Computed values

| formula | system | method | remark | result |
|---|---|---|---|---|
| gaseous hexacarbonylmolybdenum (Mo(CO)6) | Mo atom (bonded to 6 C), molecule in vacuo | r²SCAN+rVV10 | - | interatomic distance between bonded Mo and C atoms 2.05 Å |
| a-In–Ga–Zn–O with cation ratio In:Ga:Zn = 1:1:2 | In atom (bonded to 5 O; 3.77 Å from the defect) at an O vacancy (charge +2; the missing O was bonded to 1 Ga and 2 Zn; nearest metals Zn at 1.9 Å, Zn at 2.1 Å, Ga at 2.6 Å, Ga at 3.1 Å and Zn at 3.2 Å) | r²SCAN | such values missed their lab check, which had only other elements; a learned potential made the glass | C_Q (e²qQ/h) of ¹¹⁵In -219 MHz; electric field gradient asymmetry parameter 0.26 |